{"formula": "monoclinic CdNTe3", "sg": "C2/m", "xc": "PBE+D3(BJ)", "enthalpy of formation [eV/atom]": 0.4}
{"formula": "monoclinic Ag3Cu2Cl5", "sg": "C2/m", "xc": "SevenNet-l3i5 (machine-learned potential)", "enthalpy of formation [eV/atom]": -0.4}
{"formula": "α-bismuth monoiodide", "sg": "C2/m", "case": "initial structure: C2/m, variant 2", "xc": "vdW-DF-cx", "remark": "doubtful: it includes the strain energy of another functional's geometry", "enthalpy of formation [eV/atom]": -0.5}
{"formula": "hexagonal Ni4AlSi", "sg": "P-6m2", "xc": "LDA", "remark": "doubtful: it includes the strain energy of another functional's geometry", "enthalpy of formation [eV/atom]": -0.6}
{"formula": "hexagonal Na2OsO4", "sg": "P-62m", "xc": "GGA-PBE", "enthalpy of formation [eV/atom]": -1.4}
{"formula": "rhombohedral BTaC2", "sg": "R3m", "xc": "GGA-PBE", "enthalpy of formation [eV/atom]": 0.5}
{"formula": "rhombohedral TiGaO3", "sg": "R3c", "xc": "GGA-PBE", "remark": "doubtful: it includes the strain energy of another functional's geometry", "enthalpy of formation [eV/atom]": -2.4}
{"formula": "orthorhombic GeHfO4", "sg": "Cmmm", "xc": "GGA-PBE", "enthalpy of formation [eV/atom]": -2.5}
{"formula": "tetragonal Cu2Co3Ni3", "sg": "P4mm", "xc": "LAK", "remark": "doubtful: it includes the strain energy of another functional's geometry", "enthalpy of formation [eV/atom]": 0.1}
{"formula": "rhombohedral Rb2MnNiF6", "sg": "R3m", "xc": "PBE+U", "enthalpy of formation [eV/atom]": -2.8}
{"formula": "orthorhombic SiGe", "sg": "Pmm2", "xc": "r2SCAN+rVV10", "enthalpy of formation [eV/atom]": 0.0}
{"formula": "orthorhombic KLiTa2O6", "sg": "Pmm2", "xc": "SevenNet-0+D3(BJ) (machine-learned potential)", "enthalpy of formation [eV/atom]": -2.7}
{"formula": "trigonal AuGaSe2", "sg": "P3m1", "xc": "GGA-PBEsol", "enthalpy of formation [eV/atom]": -0.2}
{"formula": "NaTlSe2", "sg": "I-4m2", "xc": "r2SCAN+D4", "enthalpy of formation [eV/atom]": -0.3}
{"formula": "orthorhombic In2B2P3As", "sg": "Pmm2", "xc": "GGA-PBE", "remark": "doubtful: it includes the strain energy of another functional's geometry", "enthalpy of formation [eV/atom]": 0.1}
{"formula": "monoclinic Zr4Sb5P3", "sg": "Pm", "xc": "LDA", "enthalpy of formation [eV/atom]": -0.7}